First-principles data

At the PBE level, GeSi7Sn2 (space group Cm) (+2% (010) biaxial strain) shows a longest Si–X distance (X = first-shell neighbor) of 2.660 Å and a lattice strain perpendicular to the (010) planes of -0.855 %.